Q: What does PBEsol give for Si: silicon with 2 C and 2 O added, structure 6db4ac?
A: The relative energy (starting structure = 0) is -2.08 eV.